{"formula": "LaCl3(10-10) surface", "case": "reaction La(SCH3)* + 2 Cl* → La vacancy + LaCl2(SCH3)(g) at a top La atom (originally bonded to 8 Cl), cell area 1.96 nm²", "xc": "ωB97M-V//r2SCAN+rVV10", "remark": "not checked against measurements", "energy cost of releasing the etch product from the surface into the gas phase [eV]": 5.89}